Simulation summary

* ZrMnPt2 [I4/mmm]: r2SCAN unit cell dimension a 4.107 angstrom, unit-cell edge length c 7.804 angstrom
* Co4PtNi3 [R3m]: PBEsol unit cell dimension a 2.531 angstrom, unit-cell edge length c 48.58 angstrom, density ρ 11.22 g/cm³, mean nearest-neighbour distance 2.446 angstrom, min. internuclear distance 2.422 angstrom
* Pd3 Rh1 Zr8 [No. 123], Cd<sub>Pd</sub> center (site 2 of 2), 1/12 substitution: r2SCAN unit cell dimension a 3.312 angstrom, unit-cell edge length c 21.89 angstrom, doped-site bond distance d<sub>avg</sub>, averaged over the 8 nearest neighbours 2.994 angstrom, relative variation of the volume per atom 0.837 %
* MnPt7 [I4/mmm], Fe substituting for Mn, 1 in 4: r2SCAN unit cell dimension a 5.557 angstrom, unit-cell edge length c 7.834 angstrom, doped-site bond distance d<sub>avg</sub>, averaged over the 12 nearest neighbours 2.758 angstrom, relative variation of the volume per atom -0.258 %
* Nb1 Pd14 Zn1 [No. 123], Li<sub>Pd</sub> center (site 1 of 5), 1/28 substitution: r2SCAN unit cell dimension a 5.553 angstrom, unit-cell edge length c 7.717 angstrom, doped-site bond distance d<sub>avg</sub>, averaged over the 12 nearest neighbours 2.768 angstrom, relative variation of the volume per atom -0.454 %
* C1 O3 Sr1 [No. 40], Ge<sub>C</sub> center, 1/6 substitution: r2SCAN unit cell dimension a 9.237 angstrom, length of lattice vector b 7.015 angstrom, unit-cell edge length c 4.503 angstrom, doped-site bond distance d<sub>avg</sub>, averaged over the 3 nearest neighbours 1.724 angstrom, relative variation of the volume per atom 3.744 %
* L12 CrPt<sub>3</sub>, Ta<sub>Cr</sub> center, 1/8 substitution: r2SCAN unit cell dimension a 3.907 angstrom, doped-site bond distance d<sub>avg</sub>, averaged over the 12 nearest neighbours 2.753 angstrom, relative variation of the volume per atom 0.968 %
* Sr2Pt4PdGa3 [P-4m2], Si substituting for Ga (8-fold site), 1 in 12: r2SCAN unit cell dimension a 4.214 angstrom, unit-cell edge length c 10.97 angstrom, doped-site bond distance d<sub>avg</sub>, averaged over the 8 nearest neighbours 2.846 angstrom, relative variation of the volume per atom -0.164 %
* CoIrSi4 [P4/mmm]: r2SCAN unit cell dimension a 3.802 angstrom, unit-cell edge length c 5.725 angstrom
* Ga4Al6P5Sb5 [Cm], As substituting for P (site 4 of 5), 20% As: HSE06 unit cell dimension a 33.77 angstrom, length of lattice vector b 4.134 angstrom, unit-cell edge length c 7.147 angstrom, doped-site bond distance d<sub>avg</sub>, averaged over the 4 nearest neighbours 2.486 angstrom, relative variation of the volume per atom 1.171 %
* Ag1 Cd1 Cs1 Te2 [No. 119]: r2SCAN unit cell dimension a 4.637 angstrom, unit-cell edge length c 16.00 angstrom, density ρ 5.873 g/cm³, mean nearest-neighbour distance 3.121 angstrom, min. internuclear distance 2.907 angstrom
* HfTi3C2N2 [P4mm], Mn substituting for Ti (site 1 of 3), 1 in 12: r2SCAN unit cell dimension a 3.111 angstrom, unit-cell edge length c 8.696 angstrom, doped-site bond distance d<sub>avg</sub>, averaged over the 6 nearest neighbours 2.249 angstrom, relative variation of the volume per atom 0.553 %
* Cd3 S3 Te1 Zn1 [No. 160]: PBEsol unit cell dimension a 8.276 angstrom, unit-cell edge length c 10.28 angstrom, density ρ 5.115 g/cm³, mean nearest-neighbour distance 2.452 angstrom, min. internuclear distance 2.358 angstrom
* S2 Sn1 Te2 W1 [No. 1]: r²SCAN+D3(BJ) unit cell dimension a 3.593 angstrom, length of lattice vector b 6.342 angstrom, unit-cell edge length c 13.44 angstrom
* Hf2 S3 Se5 Zr2 [No. 6], Ti<sub>Zr</sub> center (next to 1 S and 5 Se), 1/4 substitution: r²SCAN+D3(BJ) unit cell dimension a 6.400 angstrom, length of lattice vector b 3.696 angstrom, unit-cell edge length c 12.12 angstrom, doped-site bond distance d<sub>avg</sub>, averaged over the 6 nearest neighbours 2.560 angstrom, relative variation of the volume per atom -1.836 %
* Al8 Ca1 Cu4 [No. 139]: r2SCAN unit cell dimension a 8.772 angstrom, unit-cell edge length c 5.100 angstrom, density ρ 4.317 g/cm³, mean nearest-neighbour distance 2.622 angstrom, mean Cu–neighbor distance (10 nearest neighbors) 2.602 angstrom
* Ga2Al2N3P [Cmm2], Er substituting for Al, 1 in 8: PBEsol unit cell dimension a 6.719 angstrom, length of lattice vector b 6.738 angstrom, unit-cell edge length c 4.707 angstrom, doped-site bond distance d<sub>avg</sub>, averaged over the 3 nearest neighbours 2.206 angstrom, relative variation of the volume per atom 2.744 %
* WRh3 [P63/mmc], Zn substituting for Rh, 1 in 18: r2SCAN unit cell dimension a 5.474 angstrom, unit-cell edge length c 4.357 angstrom, doped-site bond distance d<sub>avg</sub>, averaged over the 12 nearest neighbours 2.715 angstrom, relative variation of the volume per atom 0.066 %
* Cu3 S4 Sb1 [No. 215], As<sub>S</sub> center, doped with 25% arsenic: r2SCAN unit cell dimension a 5.410 angstrom, doped-site bond distance d<sub>avg</sub>, averaged over the 4 nearest neighbours 2.410 angstrom, relative variation of the volume per atom 2.149 %
* In7 P5 Sb2 [No. 1]: r2SCAN unit cell dimension a 4.307 angstrom, length of lattice vector b 7.440 angstrom, unit-cell edge length c 12.92 angstrom
* Pd3 Ti1 [No. 139]: r2SCAN unit cell dimension a 3.906 angstrom, unit-cell edge length c 7.783 angstrom, density ρ 10.27 g/cm³, mean nearest-neighbour distance 2.757 angstrom, min. internuclear distance 2.757 angstrom
* As2 Cu1 Pd7 [No. 139], Ge<sub>As</sub> center, 1/6 substitution: r2SCAN unit cell dimension a 3.984 angstrom, unit-cell edge length c 19.73 angstrom, doped-site bond distance d<sub>avg</sub>, averaged over the 8 nearest neighbours 2.504 angstrom, relative variation of the volume per atom -0.221 %
* Mn1 Te1 [No. 119]: PBEsol unit cell dimension a 4.386 angstrom, unit-cell edge length c 6.009 angstrom
* As4 Cd1 Mg1 Sn2 [No. 82], Zn<sub>Cd</sub> center, 1/8 substitution: r2SCAN unit cell dimension a 6.098 angstrom, unit-cell edge length c 11.96 angstrom, doped-site bond distance d<sub>avg</sub>, averaged over the 4 nearest neighbours 2.505 angstrom, relative variation of the volume per atom -0.684 %